crystal; symmetry; case; functional; remark; result
Ca5Ag (1 0 0); #12; 12.1 Å slab; PBEsol+D3; doubtful: it includes the strain energy of another functional's geometry; surface energy 0.63 J/m2
Pb8Mg2TeS5Se4; #38; -; DFT (r2SCAN); -; electron effective mass 0.32 m_e